Calculations on an In atom (bonded to 5 O; 3.01 Å from the defect) at an O vacancy holding one H (charge -1; as H on metal; the missing O was bonded to 1 Ga and 2 Zn; nearest metals Zn at 1.6 Å, Ga at 1.7 Å, Zn at 2.1 Å, Zn at 3.2 Å and Ga at 3.3 Å) in amorphous indium gallium zinc oxide with an atomic ratio of In:Ga:Zn = 1:1:2 with r²SCAN (remark: such values missed their lab check, which had only other elements; a learned potential made the glass; it may ionize in a larger cell; metals trap two of the electrons, and in HSE06 such forms are almost never as stable as charge +1) yield a QCC C_Q for In-115 of -106 MHz and an EFG asymmetry parameter η of 0.85.
As measured, Co (phase not stated) has a work function of 5 eV (clean surface in vacuum). With r2SCAN+rVV10 on rescaled PBEsol geometries, we obtain for a Co(40$\bar{4}$1) slab (P6$_{3}$/mmc, no. 194) (unreconstructed, terrace ending in a close pair of planes, vicinal to (10-10), lowest-energy edge termination in PBEsol, whose least coordinated atom is Co with 8 neighbours) (remark: not checked against measurements) a work function Φ of 4.82 eV.
Calculations on a single Zr dopant replacing a host atom 5.2 Å under the Mo(111) surface with RPBE on rescaled rev-vdW-DF2 geometries (remark: the same calculation in rev-vdW-DF2 missed its lab check on pure metals) yield a ΔE$_{sub}$ (Zr from Zr(s), Mo to Mo(s)) of 0.12 eV.
Calculations on grain boundary diffusion of Al along the Σ3(112)[1$\bar{1}$0] symmetric tilt boundary of fcc Rh with RPBE (remark: the same calculation in r2SCAN missed its lab check) yield a substitutional Al energy relative to the most stable Al site there of 0.00 eV, an energy difference between the substitutional Al–vacancy pair on Rh sites and the most stable state of Al there of 1.39 eV and a ΔE$_{int}$ for Al (interstitial or interstitialcy, relative to the most stable Al state there) of 1.47 eV.
Calculations on a defect pair of a nitrogen substitutional on sulfur and an oxygen substitutional on sulfur in 2H-MoS$_{2}$ (2H polytype, at the measured lattice, charge -1, C3v symmetry, local vibrational mode: the 3rd highest of 3, shared by the defect's N and O) with r²SCAN yield a harmonic ¹⁴N → ¹⁵N isotope shift for the defect N atom of -5.7 cm-1 and a Δω$_{harm}$ (¹⁶O → ¹⁸O at the defect O) of -13.6 cm-1.
With RPBE ΔSCF on r2SCAN+rVV10 geometries, we obtain for a surface Cu atom (bonded to 9 Cu, and to In of the adsorbate; level with the adsorbate-free surface's top heavy atom; one of 3 alike) beside intact adsorbed InCp on bare Cu(111) (coverage 1.14 per nm²) (remark: its lab check passed, but had no case like this) a Cu 2p3/2 core-level binding energy (CLBE, Fermi-level reference, aligned to one measured peak) of 932.86 eV and a ΔBE(Cu 2p3/2) vs. the substrate peak of 0.05 eV.
With HSE06 on r2SCAN+rVV10 geometries, we obtain for an AbA CaC AbA CaC AbA BcB-stacked 6-layer WSe$_{2}$ (sites lettered from the bottom, anions in capitals) (remark: not checked against measurements) a change in average atomic-site electrostatic potential from layer 1 to layer 2 (numbered from the bottom up) of 51.8 mV, a change in average atomic-site electrostatic potential from layer 2 to layer 3 (numbered from the bottom up) of -44.2 mV, a change in average atomic-site electrostatic potential from layer 3 to layer 4 (numbered from the bottom up) of 44.4 mV, a change in average atomic-site electrostatic potential from layer 4 to layer 5 (numbered from the bottom up) of -45.9 mV and a change in average atomic-site electrostatic potential from layer 5 to layer 6 (numbered from the bottom up) of -52.5 mV.
With rev-vdW-DF2, we obtain for Al(EtCp)(CH3)2 adsorbed on Al/Ru-terminated RuAl(110) (remark: this method missed its lab check; an adsorbate's ring lies on the surface, and has nearly left its metal) an adsorption energy, with more negative values meaning stronger binding of -3.14 eV and a formation energy (reference species: Al(s), CH$_{4}$(g), H$_{2}$(g)) of 5.06 eV.
Calculations on the reaction O-H* + O-NbCl4* → (O)2NbCl3* + HCl (later ligand exchange; following O-H* + NbCl5 → O-NbCl4* + HCl; the grafted Nb is bonded to one O and one OH of the surface) on a-SiO$_{2}$ surface, OH coverage 4.1 nm⁻² (1.45 nm² cell) with HSE06-D3(BJ)//r2SCAN+rVV10 (remark: not checked against measurements; one patch of a glass that a learned potential made) yield a reaction energy to the separated products of 0.77 eV, a reaction energy to the separated products at the best site found of 0.64 eV, a reaction energy to the adsorbed products, before desorption of 0.41 eV and a ΔE$_{des}$ of the gaseous product of 0.36 eV.
With ωB97M-V/SMD//B3LYP-D4 with no outer waters, we obtain for the aqueous conversion of [TaO(C2H3O2)2(OH)2(H2O)]⁻ (distorted octahedral, singlet, ligand bound by 2 carboxyl O) to [Ta(C2H3O2)2(OH)4]⁻ (octahedral, singlet, ligand bound by 2 carboxyl O) (balanced by liquid water; ligand, in any protonation state: acetate) (remark: not checked against measurements) a standard Gibbs free energy change at 25 °C of -2.3 kJ mol⁻¹.
Calculations on Au on In's site in zinc-blende InP (F-43m) (charge +1, spin 3/2, about Td symmetry, nucleus: In with 4 P at 2.56 Å, 7.24 Å from the atom with the most spin, mean of 12 alike) with PBEsol on HSE06 geometries (remark: the ground state is unsure; a mean over unlike nuclei or directions; not a gapped ground state in this method; the isotropic part lacks core polarization) yield a ¹¹⁵In isotropic hyperfine constant of -0.58 MHz and a b(¹¹⁵In) (A∥ = a + 2b) of 0.63 MHz.
With HSE06, we obtain for In on P's site near the interface of pseudomorphic In0.5Ga0.5As on InP(001) (5.2 Å into the InP from interface 1, at a site bonded to 4 In) (remark: one site in one model; this method missed its lab check) an a$_{iso}$ (115In, atom with the most spin, q = 0) of -138.3 MHz.
With rev-vdW-DF2, we obtain for an ordered monolayer of the amine C6H7N (R-NH2 → RNH2*, R = phenyl) on bare monoclinic ZrO2(-111) (4.51 molecules per nm², 2 per cell) (remark: not checked against measurements) an energy change per molecule on reaction of the gas with the uncoated surface (negative if energy is released) of -1.19 eV and a reaction energy per unit area relative to the uncoated surface and gas-phase molecules (negative = favorable) of -5.4 eV/nm².
Calculations on Be-doped SiGe (F-43m, 3.7×10²⁰ cm⁻³, 1.56% of Ge sites substituted) (ordered alloy, periodic array of neutral dopants, at the undoped r2SCAN lattice, no spin-orbit coupling) with LAK on r2SCAN geometries (remark: the same calculation in HSE06 missed its lab check) yield a computed Δ(E$_{C}$ − E$_{V}$) of the pristine host with the same density p of jellium-compensated holes of 0.015 eV, an optical mass of the pristine host at the same hole density with compensating jellium of 0.335 mₑ and an unscreened plasma energy of the undoped host at the same hole concentration with a jellium background of 1.74 eV.
With PBEsol ΔSCF on r2SCAN+rVV10 geometries, we obtain for an O atom (bonded to H and C, and to Hf of the surface; donating an H bond to O) of intact adsorbed HCOOH on bare, unpassivated (001) surface of the monoclinic polymorph of HfO$_{2}$ (coverage 0.95 per nm²) (remark: its lab check passed, but had no case like this; the surface is metastable, as it has a lower form; at best metastable, as a reacted form is lower; a bond of the surface opens) an O 1s BE (vs. E$_{vac}$ of the adsorbate-free surface, one-point calibration to experiment) of 538.89 eV and a ΔBE(O 1s) vs. the substrate peak of 2.71 eV.
With HSE06, we obtain for Li on Ga's site next to interstitial H in β-Ga2O3 (C2/m) (charge +1, spin 1, on the Ga site with 4 O at a mean 1.84 Å, about Cs symmetry, nucleus: Ga with 4 O at 1.82 to 1.89 Å, 1.89 Å from the atom with the most spin, mean of 2 alike) (remark: the isotropic part lacks core polarization) a smallest-magnitude principal value of the ⁶⁹Ga hyperfine tensor of -37.1 MHz, a gallium-69 hyperfine parameter along the principal axis of second-strongest coupling of -38.6 MHz and a ⁶⁹Ga A-tensor eigenvalue of largest magnitude of -39.4 MHz.